First-principles data

formula & symmetry & system & theory & result \\
\hline
titanium tantalum gallium antimonide Ti$_2$Ta$_2$Ga$_5$Sb$_3$ & #3 & (031) face & r2SCAN+rVV10 & surface energy 1.44 J/m² \\
FeGa2Al & P-421m & temperature: 300 & Boltzmann equation in PET-MAD, on a structure that the potential relaxed and DFT didn't & share of the lattice thermal conductivity that is tunnelling between modes at 300 K by the Boltzmann equation in a learned potential 5.23 %; share of the heat-carrying phonons' scattering that is by four-phonon collisions at 300 K by the Boltzmann equation in a learned potential 5.4 %; free path beyond which half of the heat is carried at 300 K by the Boltzmann equation in a learned potential 51.4 nm; lattice thermal conductivity along a at 300 K by the Boltzmann equation in a learned potential 4.71 W/(m K); lattice thermal conductivity along b at 300 K by the Boltzmann equation in a learned potential 4.71 W/(m K); lattice thermal conductivity along c at 300 K by the Boltzmann equation in a learned potential 3.85 W/(m K) \\